Computed values

With r2SCAN+rVV10, we obtain for an isolated Pt atom adsorbed on diamond(111) capped by a full monolayer of H, one per top C atom a d_min(adatom–H) at the saddle point of the lowest-energy hopping path of 1.61 angstrom, a perpendicular height at the transition state for the most favourable hop, referenced to the clean surface's highest atom of 1.35 angstrom, a Bader charge at the saddle point of the lowest-barrier hop of -0.23 e and an abs(μ_spin) on the adatom (Hirshfeld, easiest-hop saddle) of 0.00 μB. With r2SCAN+rVV10, we obtain for V/Ru(0001) (single adatom, 1 ML H in fcc hollows) a nearest H neighbor distance at the minimum-energy binding site of 1.94 angstrom, an adsorption height at the most stable site, measured from the clean surface's topmost atom of 0.57 angstrom, a QTAIM (Bader) charge at the minimum-energy site of 1.09 e and an adatom spin moment magnitude (Hirshfeld) at the preferred adsorption site of 0.00 μB. Calculations on a single Pd adatom on Ge(100)-(2×1), with one H on each dimer atom with r2SCAN+rVV10 yield a d_min(adatom–H) at the saddle point of the lowest-energy hopping path of 2.06 angstrom, a perpendicular height at the transition state for the most favourable hop, referenced to the clean surface's highest atom of -1.29 angstrom, a Bader charge at the saddle point of the lowest-barrier hop of -0.06 e and an abs(μ_spin) on the adatom (Hirshfeld, easiest-hop saddle) of 0.00 μB. With r2SCAN+rVV10, we obtain for one Na adatom on Si(111):H (one H on each surface Si) (remark: may depend on the cell and k-mesh) a d_min(adatom–H) at the saddle point of the lowest-energy hopping path of 2.15 angstrom, a perpendicular height at the transition state for the most favourable hop, referenced to the clean surface's highest atom of 0.61 angstrom and an abs(μ_spin) on the adatom (Hirshfeld, easiest-hop saddle) of 0.00 μB.